Calculated properties

crystal & space group & case & method & remark & result \\
\hline
dried amorphous SiO2, with strained, exposed Si and 1.4 free OH per nm² & - & C atom (bonded to 3 H and C; one of 3 alike) of intact adsorbed tBuCOOH, coverage 0.69 per nm² & r2SCAN ΔSCF on r2SCAN+rVV10 geometries & its lab check passed, but had no case like this; one small patch, and a learned potential made the glass; the surface is metastable, as it has a lower form; at best metastable, as a reacted form is lower & core-level C 1s binding energy (from the vacuum level of the adsorbate-free surface, calibrated to one measured line) 291.20 eV \\
reaction Sc(acac)3(g) + 3 [Al(N(CH3)2)3]2(g) → Al3Sc(s) + 3 Al(N(CH3)2)2(acac)(g) + 12 CH3NCH2(g) + 6 H2(g) & - & acac: acetylacetonate & RPBE//rev-vdW-DF2 & this method missed its lab check, putting depositions too far uphill & electronic reaction energy 15.45 eV; reaction free energy with each gas at 1 bar (200 °C) 0.16 eV; reaction free energy with each gas at 1 bar (300 °C) -2.53 eV; reaction free energy with each gas at 1 bar (400 °C) -5.24 eV \\
F-terminated amorphous Al$_{2}$O$_{3}$ (7.2 F nm⁻²) & - & Cl atom (in BCl2; bonded to B; Cl-B 1.84 Å) of reacted BCl3 (split into BCl2 (on O) and Cl (on Al)), coverage 0.90 × 10¹⁴ cm⁻² & PBEsol ΔSCF on r2SCAN+rVV10 geometries & its lab check passed, but had no case like this; one small patch, and a learned potential made the glass; the surface is metastable, as it has a lower form; other products may be lower & core-level Cl 2p3/2 binding energy (from the vacuum level of the adsorbate-free surface, calibrated to one measured line) 205.96 eV \\
reactant complex of the gas-phase reaction Mo(MeCp)(CO)(NO) + cyclo[NHSiH2NHSiH2] → MoH(cyclo[NSiH2NHSiH2])(MeCp)(CO)(NO) & - & singlet; second reactant: a molecular model of a silazane ring of two Si; surface modeled: silicon nitride & ωB97X-D3(BJ) & - & Mo-Si distance (additional bond between the two reactants) 2.53 Å; Mo-Si Mayer bond order (additional bond between the two reactants) 0.68; Mo-H distance (additional bond between the two reactants) 1.72 Å; Mo-H Mayer bond order (additional bond between the two reactants) 0.54; C-Si distance (additional bond between the two reactants) 2.60 Å; C-Si Mayer bond order (additional bond between the two reactants) 0.15 \\
elementary step AlH₃F* + RuF₄* → RuHF₄* + AlH₂F* on Al-terminated RuAl(100) & - & - & RPBE//rev-vdW-DF2 & the barrier may be too low, as DFT didn't follow the whole path & activation barrier from the separately adsorbed reactants 1.89 eV \\
reaction TiCpCl3(g) + 3 Al(CH3)3(g) + 9/2 H2(g) → TiAl(s) + AlCp(g) + AlCl3(g) + 9 CH4(g) & - & - & ωB97M(2) with measured sublimation enthalpies and rev-vdW-DF2's formation energy of the solid & the same calculation in ωB97M-V missed its lab check & reaction enthalpy at 298 K -4.06 eV \\
reaction Ni(tmeda)Cl2(g) + 5 SiH2I2(g) → NiSi2(s) + tmeda(g) + 1/2 SiCl4(g) + 5/2 SiI4(g) + 5 H2(g) & - & tmeda: tetramethylethylenediamine & CCSD(T) with measured sublimation enthalpies and rev-vdW-DF2's formation energy of the solid & - & reaction enthalpy at 298 K -1.63 eV \\
adsorbed CH$_{2}$CHCHCHO on Rh(211) & - & - & RPBE//rev-vdW-DF2 & the same calculation in rev-vdW-DF2 missed its lab check & formation energy (against CH4(g), H2O(g) and H2(g)) 4.20 eV \\
gas-phase reaction SiH3Me + HF → SiH3F + CH4 & - & - & CCSD(T)//PBE0-D3(BJ) & - & reaction enthalpy at 298 K -129.3 kJ/mol \\
amorphous indium gallium oxide with an atomic In:Ga ratio of 3:1 & - & In atom (bonded to 6 O; 3.07 Å from the defect) at an O vacancy (charge +2; the missing O was bonded to 4 In; nearest metals In at 2.4 Å, In at 2.5 Å, In at 2.6 Å, In at 3.1 Å and In at 3.2 Å) & HSE06 on r2SCAN geometries & such values missed their lab check, which had only other elements; a learned potential made the glass; includes a lasting rearrangement of the glass & quadrupole coupling C_Q of ¹¹⁵In 338 MHz \\
rutile TiO$_{2}$ supercell (8 formula units) with 5 Ge substituting for Ti & - & one quasi-random cell, stress-free, space group Immm, the ideal rutile cell's axes a ≤ b & PBEsol on r2SCAN+rVV10 geometries & not checked against measurements & mean Born effective charge of Ge along a 4.40 e; mean Born effective charge of Ge along b 4.40 e; mean Born effective charge of Ge along c 4.80 e; mean Born effective charge of Ti along a 5.70 e; mean Born effective charge of Ti along b 5.70 e; mean Born effective charge of Ti along c 6.73 e \\
single gas-phase pair of neutral B and Mg atoms & - & zero of energy at infinitely separated atoms, lowest electronic state obtained & scalar-relativistic MP2 & not checked against measurements & interaction energy (1.3 Å apart) 8.678 eV; interaction energy (1.4 Å apart) 5.962 eV; interaction energy (1.5 Å apart) 3.971 eV; interaction energy (1.6 Å apart) 2.564 eV; interaction energy (1.8 Å apart) 1.007 eV; interaction energy (2 Å apart) 0.136 eV \\
Al(CH$_{3}$)F(a) → Al(CH$_{3}$)(a) + F(a) on the Ru(0001) facet & - & - & RPBE//rev-vdW-DF2 & - & activation barrier from the adsorbed reactant 0.92 eV \\
otherwise H-terminated Si(001)-2×1 & - & band of the Si-Cl stretch of Cl bonded to Si (mixed with the motion of the slab's own bonds; one mode per cell) at the reacting site before the step Cl* + H* → HCl(g) (with both atoms from the first of two neighbouring top atoms that aren't dimerised (SiH-Cl and GeH-H); each site atom also has an outer H), in-plane cell area of 2.4 nm² & DFT (PBEsol) & - & mean length of the stretching bonds 2.079 Å \\
amorphous InGaZnO$_{4}$ with a low mass density of 5.53 g cm⁻³ & - & O atom (neighbours Ga at 1.84 Å (which has 4 O), In at 2.16 Å (6 O), Zn at 2.19 Å (5 O), In at 2.32 Å (6 O)), quenched structure 2, no defects, broadening of 1 eV, energy axis shifted so the ZnO peak matches experiment & LAK with a full core hole on r2SCAN geometries & such values missed their lab check; a learned potential made the glass & onset of the O K-edge absorption (where the cross-section reaches 0.25 Mb) 531.90 eV; centroid of the O K-edge absorption (over 528 to 548 eV) 538.12 eV; peak energy of the O K-edge absorption (1st of 2 peaks) 534.8 eV; peak energy of the O K-edge absorption (2nd of 2 peaks) 537.7 eV \\
amorphous phase of In-Ga-Zn-O with 2:2:1 cation stoichiometry & - & O atom (bonded to 3 In and 1 Zn; 3.00 Å from the defect) at interstitial H (charge -1; as H on metal; nearest metals In at 1.9 Å, In at 2.0 Å, In at 2.8 Å, In at 3.1 Å and In at 3.4 Å) & HSE06 on r2SCAN geometries & such values missed their lab check; a learned potential made the glass; usually not the lowest form at this charge & quadrupole coupling C_Q of ¹⁷O -2.93 MHz \\
HfN & Fm-3m & Co diffusion by exchange with a vacancy, substitutional on the Hf site, paired with V_Hf & r2SCAN meta-GGA & this method missed its lab check & activation energy of diffusion at a fixed vacancy concentration 3.34 eV \\
N_O in amorphous In-Zn oxide (In:Zn = 1:1) & - & O site with d(O–Zn) = 1.95 Å and d(O–In) = 2.05, 2.11 Å in the defect-free cell, ε$_{F}$ at CBM, μ = ½E(N$_{2}$) and ½E(O$_{2}$) & DD-PBE0 & a learned potential made the glass; not checked against measurements, and a related check on crystals missed; a single hole may be bound too weakly; one site in one model & formation energy (charge 0) 4.59 eV \\
gas-phase ion-pair formation e⁻ + dioxane → C4H7O2⁺ (SMILES [CH]1COCCO1) + H⁻ + e⁻ & - & parent molecule: 1,4-dioxane & CCSD(T)//ωB97X-D3(BJ) & not checked against measurements & thermochemical threshold energy at 0 K 9.83 eV \\
Si(001)-2x1:H containing one C atom in the subsurface position right below the reaction site & - & reaction Si3H8(g) + H* → SiH3* + Si2H6(g) (exchange with a surface group; the molecule's Si atom gives one of its own H atoms to the leaving group, and takes the surface's) at a surface Si atom, A = 2.36 nm² per surface cell & r2SCAN+rVV10 & - & zero-point correction to the adsorption energy before reaction 0.03 eV; zero-point correction to the reaction energy (from the separated reactants to the separated products) 0.00 eV \\
amorphous indium zinc oxide with an atomic In:Zn ratio of 1:3 & - & Zn atom (bonded to 4 O; 3.48 Å from the defect) at an O vacancy holding one H (charge -1; as H on metal; the missing O was bonded to 1 In and 3 Zn; nearest metals In at 1.4 Å, Zn at 1.8 Å, Zn at 2.1 Å, Zn at 2.7 Å and Zn at 3.3 Å) & r2SCAN meta-GGA & not checked against measurements; a learned potential made the glass; it may ionize in a larger cell; metals trap two of the electrons, and in HSE06 such forms are almost never as stable as charge +1; without the cell's charged background, about 0.2 eV higher per unit of positive charge; with the core hole its sign may differ & initial-state Zn 1s binding-energy shift (relative to its element's mean in the defect-free film) 0.03 eV; initial-state Zn 1s binding-energy shift (relative to the same atom without the defect) -0.10 eV \\
single gas-phase pair of neutral Al and I atoms & - & lowest-lying state found, central collision (b = 0), energy in the centre-of-mass frame & scalar-relativistic r2SCAN & not checked against measurements & distance of closest approach (at 1 eV) 1.867 Å; distance of closest approach (at 3 eV) 1.790 Å; distance of closest approach (at 10 eV) 1.619 Å; distance of closest approach (at 30 eV) 1.374 Å; distance of closest approach (at 100 eV) 1.051 Å; distance of closest approach (at 300 eV) 0.795 Å \\
the reaction SiH2I2* → SiHI2* + H* on Si-terminated TiSi(210) (axes b < c < a) & - & - & optB88-vdW//rev-vdW-DF2 & not checked against measurements; a bond is so stretched that an adsorbate may be little more than its pieces & reaction energy (each species adsorbed separately) -0.25 eV \\
dissociation of adsorbed CH$_{3}$O into adsorbed CH$_{3}$ and an adsorbed O atom on Si-terminated PtSi(011) (axes b < a < c) & - & - & optB88-vdW//rev-vdW-DF2 & not checked against measurements; the surface itself rearranges & reaction energy (each species adsorbed separately) -0.58 eV \\